{"formula": "Mg2In2S3Te2", "sg": "P-3m1", "xc": "MACE-MPA-0+D3(BJ) (machine-learned potential)", "remark": "without LO-TO splitting", "highest zone-center phonon frequency [cm⁻¹]": 388}